Simulation summary

When the etch step (*Si)SiCl3 → *SiCl + SiCl2(g) (SiCl2 leaving; once the site has reacted with 2 HCl) on Cl-terminated Si0.5Ge0.5(100)-(2×1) surface with one Cl per dimer atom (lateral cell area of 1.22 nm²) is calculated with HSE06-D3(BJ)//r2SCAN+rVV10 (remark: r2SCAN+rVV10 missed its lab check on barriers; includes the strain of a crowded layer; one random arrangement of the alloy), the ΔE‡ is 1.63 eV and the energy barrier of the back reaction from the adsorbed products is 0.51 eV. When the reaction H(g) → H(surface) on initially bare CoSi2(111), ending in a Si-Co-Si trilayer, after adsorbing 16.4 H per nm² (lateral cell area of 1.10 nm²) is calculated with r2SCAN+rVV10 (remark: not checked against measurements), the average ΔE of reaction over the coverage range from zero to the present coverage is -2.68 eV. When ZnMe2 adsorbed on β-Si3N4(0001) with 6.0 NH2 and 6.0 NH per nm² (coverage 0.67 per nm², intact) is calculated with r2SCAN+rVV10, the deformation energy of the surface is 0.25 eV, the ΔE_def of the adsorbate is 0.31 eV, the interaction energy of the strained adsorbate and surface in the distortion/interaction analysis is -1.18 eV and the Ec^nl contribution to E_ads is -0.26 eV. When the gas-phase electron-impact dissociative ionization Hf(SiH3)4 + e⁻ → SiH3⁺ + Hf(SiH3)3 + 2e⁻ is calculated with PBE0-D3(BJ)//ωB97X-D3(BJ) (remark: not checked against measurements), the minimum energy thermochemically required for the reaction at 0 K is 10.77 eV. When an isolated pair of neutral Ne and Mg atoms (lowest electronic state found, relative to the separate atoms) is calculated with scalar-relativistic MP2 (remark: not checked against measurements), the interaction energy at a separation of 0.1 Å is 9082.5 eV, the interaction energy at a separation of 0.125 Å is 6379.1 eV, the interaction energy at a separation of 0.15 Å is 4719.9 eV, the interaction energy at a separation of 0.2 Å is 2853.0 eV, the interaction energy at a separation of 0.25 Å is 1842.3 eV and the interaction energy at a separation of 0.3 Å is 1227.4 eV. When MoOCl4 adsorbed on a full inhibitor layer of acetic acid (bound by AcOH → C2H3O2* + ½ H2; 5.6 per nm²), less one molecule per cell, on bare TiN(100) surface (1.78 nm² periodic slab, gas held at 10 Pa) is calculated with transition-state theory on optB88-vdW//r2SCAN+rVV10 (remark: not checked against measurements; with estimated vibrations), the log₁₀ of the equilibrium fractional surface coverage of the undissociated molecule at 400 °C, reactions excluded is 0.0. We ran r2SCAN-D4//PBE0-D3(BJ) on the gas-phase reaction NbCl4(OSiMe3) → NbCl4 + OSiMe3 (remark: not checked against measurements) and found that its bond-breaking enthalpy at 298 K is 391.9 kJ mol⁻¹. When the reactant complex of the gas-phase abstraction Pt(MeCp)(CH3)3 + H → Pt(MeCp)(CH2)(CH3)2 + H2 (spin-1/2 state) is calculated with PBE0-D3(BJ)//ωB97X-D3(BJ) (remark: not checked against measurements), the H − H(separated reactants) at 298 K is -1.3 kJ mol⁻¹. When a (1 1 2)-oriented Al3Ti surface in I4/mmm, #139 (axes: 3.8 × 3.8 × 8.6 Å) is calculated with RPBE//rev-vdW-DF2 (remark: not checked against measurements), the E_vac − EF is 4.07 eV. When a Ga atom (with a share of the trapped electrons; neighbours O at 1.86, 1.91 and 1.91 Å; nearest metal Ga at 2.57 Å; 1.65 Å from the defect) at an O vacancy (charge 0; the missing O was bonded to 2 Ga and 1 Zn; nearest metals Ga at 1.4 Å, Ga at 1.7 Å, Zn at 2.0 Å, Zn at 3.0 Å and In at 3.2 Å) in a-InGaZnO (In:Ga:Zn = 2:1:2) is calculated with r²SCAN (remark: not checked against measurements; a learned potential made the glass; with the core hole its sign may differ), the Ga 1s XPS binding energy shift (initial-state approximation) referenced to the mean of all Ga sites in the defect-free film is 0.09 eV and the initial-state Ga 1s core-level binding energy shift relative to the same atom in the defect-free structure is 0.14 eV. We ran CCSD(T)//ωB97X-D3(BJ) on the WSF⁻ + F dissociation channel of electron attachment to an isolated WSF2 molecule (remark: not checked against measurements; a ground state's spin is unsure) and found that its minimum energy thermochemically required for the reaction at 0 K is 4.03 eV. We ran optB88-vdW//rev-vdW-DF2 on Rh(111) with adsorbed Rh(C2H4)(CO)2 (remark: the same calculation in rev-vdW-DF2 missed its lab check) and found that its formation energy relative to Rh(s), CH4(g), H2O(g) and H2(g) is 3.28 eV.